Computed values

formula	space group	system	theory	result
Sr3AlAs3	Cmce	at 600 K	r2SCAN+rVV10	ω at 50% κ$_{ph}$ accumulation 35 cm-1; ω at 90% κ$_{ph}$ accumulation 99 cm-1
barium calcium gallium oxide (BaCaGa$_{4}$O$_{8}$)	Imm2	-	r²SCAN	hole Fröhlich mass 2.7 mₑ; Frohlich mass (electron) 0.37 mₑ